SrCa$_2$Ag$_9$ in R$\bar{3}$m, #166 by r²SCAN -> absolute value of the nuclear quadrupole coupling constant of calcium 0.067 MHz, highest NQR transition frequency for Ca 0.014 MHz
C$_{26}$H$_{20}$N$_2$O$_2$S$_4$ in P$\bar{1}$, #2 by r²SCAN+rVV10 -> absolute value of the nuclear quadrupole coupling constant of nitrogen 2.99 MHz, highest NQR transition frequency for N 2.35 MHz
Sr$_2$LaTaN$_4$ in Pmn2$_1$, #31 by r²SCAN -> absolute value of the nuclear quadrupole coupling constant of lanthanum 36.1 MHz, highest NQR transition frequency for La 7.15 MHz, V$_{zz}$(Ta) 19.4 ×10²¹ V/m², η$_Q$(Ta) 0.39, absolute value of the nuclear quadrupole coupling constant of tantalum 1486 MHz, highest NQR transition frequency for Ta 314 MHz
LaIrPdGa$_2$ in P4/nmm, #129 by r²SCAN -> absolute value of the nuclear quadrupole coupling constant of palladium 159 MHz, highest NQR transition frequency for Pd 47.6 MHz
ordered RbNa$_{0.5}$Li$_{0.5}$Se in Ibam, #72 by r²SCAN+rVV10 -> absolute value of the nuclear quadrupole coupling constant of sodium 1.59 MHz, highest NQR transition frequency for Na 0.866 MHz, V$_{zz}$(Li) -0.04 ×10²¹ V/m², η$_Q$(Li) 0.86, absolute value of the nuclear quadrupole coupling constant of lithium 0.038 MHz, highest NQR transition frequency for Li 0.021 MHz
SbAsTe$_3$ in Pnma, #62 by r²SCAN+rVV10 -> absolute value of the nuclear quadrupole coupling constant of arsenic 50.3 MHz, highest NQR transition frequency for As 25.2 MHz
LaPdGeP in P4/nmm, #129 by r²SCAN -> absolute value of the nuclear quadrupole coupling constant of germanium 5.33 MHz, highest NQR transition frequency for Ge 0.889 MHz, V$_{zz}$(P) 3.69 ×10²¹ V/m², η$_Q$(P) 0.00
K$_3$ZnNi$_2$F$_9$ in P4/mmm, #123 by r²SCAN+U -> absolute value of the nuclear quadrupole coupling constant of nickel 1.55 MHz, highest NQR transition frequency for Ni 0.775 MHz
TlAgTiTe$_3$ in P2$_1$/m, #11 by r²SCAN+rVV10 -> absolute value of the nuclear quadrupole coupling constant of titanium 13.6 MHz, highest NQR transition frequency for Ti 2.91 MHz
KNaCdO$_2$ in C2/c, #15 by r²SCAN -> absolute value of the nuclear quadrupole coupling constant of sodium 4.38 MHz, highest NQR transition frequency for Na 2.23 MHz, V$_{zz}$(Cd) -9.06 ×10²¹ V/m², η$_Q$(Cd) 0.79, V$_{zz}$(O) -4.18 ×10²¹ V/m², η$_Q$(O) 0.09
C$_{16}$H$_{20}$Cl$_2$CuN$_4$O$_{10}$ in P$\bar{1}$, #2 by r²SCAN+rVV10 -> absolute value of the nuclear quadrupole coupling constant of chlorine 1.14 MHz, highest NQR transition frequency for Cl 0.620 MHz
C$_8$H$_{10}$Br$_2$Cl$_4$N$_6$O$_2$Pd in P$\bar{1}$, #2 by r²SCAN+rVV10 -> absolute value of the nuclear quadrupole coupling constant of bromine 623 MHz, highest NQR transition frequency for Br 312 MHz
C15H14BrNO2 in P-1 by r²SCAN+rVV10 -> absolute value of the nuclear quadrupole coupling constant of bromine 545 MHz, highest NQR transition frequency for Br 273 MHz
K$_2$CaZr$_3$O$_8$ in R3m, #160 by r²SCAN -> absolute value of the nuclear quadrupole coupling constant of zirconium 56.7 MHz, highest NQR transition frequency for Zr 16.9 MHz
TaNiGe in P4/nmm, #129 by r²SCAN -> absolute value of the nuclear quadrupole coupling constant of nickel 2.20 MHz, highest NQR transition frequency for Ni 1.10 MHz, V$_{zz}$(Ge) -0.01 ×10²¹ V/m²
MnPt$_2$Zn in P4/mmm, #123 by r²SCAN -> absolute value of the nuclear quadrupole coupling constant of zinc 3.37 MHz, highest NQR transition frequency for Zn 1.01 MHz